DFT results

We ran DFT (PBEsol) on Ni2PdFe2Mn (No. 8) (+1.2% (001) biaxial strain) and found that its net magnetic moment is 1.71 μB/atom.
When FeMnSr2O6 (No. 123) (+1.5% biaxial strain parallel to (001), zero out-of-plane strain) is calculated with DFT (PBEsol), the net magnetic moment is 0.67 μB/atom.
When VAlCu4O8 (No. 10) is calculated with DFT (LDA), the net magnetic moment is 0.00 μB/atom.
When Co5MnO12 (C2/m) is calculated with PBE+D3(BJ), the net magnetic moment is 0.42 μB/atom.
We ran DFT (LDA) on CuCo (No. 12) and found that its net magnetic moment is 0.75 μB/atom.
We ran DFT (LDA) on V3TiO8 (No. 12) and found that its net magnetic moment is 0.23 μB/atom.
We ran DFT (PBE) on manganese titanate (No. 161) and found that its net magnetic moment is 0.00 μB/atom.
When FePtPdNi (Pmmm) (at 8 GPa) is calculated with DFT (PBE), the net magnetic moment is 1.16 μB/atom.
We ran DFT (r2SCAN) on CoTlLa2O6 (No. 14) and found that its net magnetic moment is 0.00 μB/atom.
When Co2Mn2N (No. 65) (+1% axial strain in the [100] direction) is calculated with DFT (PBEsol), the net magnetic moment is 1.40 μB/atom.
When Cr4OS3Cl4 (No. 25) is calculated with rev-vdW-DF2, the net magnetic moment is 1.00 μB/atom.
We ran optB88-vdW on ZnCuO2 (No. 115) (remark: doubtful: the run may have ended in a false, metastable or unconverged electronic or spin state) and found that its net magnetic moment is 0.00 μB/atom.